{"compound": "orthorhombic HfTiIr", "space_group": "Imma", "method": "PBEsol", "cell volume per atom [Å^3/atom]": 17}
{"compound": "cubic LiCo2Si", "space_group": "Fm-3m", "method": "SevenNet-0 (machine-learned potential)", "B0 [GPa]": 167}
{"compound": "TaNbMo8", "space_group": "P4/m", "system": "1 + 1 superlattice", "method": "SG4", "cell volume per atom [Å^3/atom]": 16}
{"compound": "cubic Laves phase TiCo2", "method": "r2SCAN", "cell parameter a [Å]": 6.578, "volumetric mass density [g/cm^3]": 7.734, "mean nearest-neighbor separation [Å]": 2.460, "average distance between Ti and its 16 nearest neighbours [Å]": 2.757, "expt.": "a = 6.706 Å (TiCo2(c), cubic)"}